First-principles data

DFT (PBE) run on AsFeNb (space group P-62m, #189), spin polarisation off finished: formation energy = -0.40 eV per atom